DFT results

Formula & Symmetry & Functional & Remark & Result \\
\hline
orthorhombic CsFe$_2$F$_7$ & Pmc2$_1$, orthorhombic & r²SCAN+U & - & magnetic moment per atom 0.00 Bohr magnetons per atom \\
orthorhombic TbCoO$_3$ & Pnma, orthorhombic & PBE & 4f moments left out & magnetic moment per atom 0.00 Bohr magnetons per atom \\
monoclinic P$_2$S$_{16}$ & Cm, monoclinic & r²SCAN+D4 & - & E$_f$ 0.07 eV atom⁻¹ \\
LiBH4 & Ama2 & r²SCAN & - & r2SCAN high-frequency relative permittivity 2.49 \\